Calculations on Sn₃Ge₆Se₂S₄Te₃ (Cm, no. 8) with GGA-PBE yield an energy of mixing ΔE_mix (reference states: SnGe₂Se₂Te and SnGe₂S₂Te, both in space group P3m1) of 0.481 meV/atom.